DFT results

AuMg<sub>3</sub>N (Pm-3m) | r²SCAN | shear modulus μ: 53.8 GPa | modulus of elasticity: 135 GPa | lateral contraction ratio ν: 0.26 | density: 6.22 g/cm3 | bulk modulus: 93.2 GPa | A^U: 0.03